First-principles data

| Crystal | Symmetry | Theory | Remark | Mg₃Al₂N₄–Zn₃Al₂N₄ mixing energy (C2/c endmembers as reference) [meV/atom] |
|---|---|---|---|---|
| Mg₅ZnAl₄N₈ | P1 | r²SCAN | doubtful: the cell and its end members may not have kept one structure | 12.09 |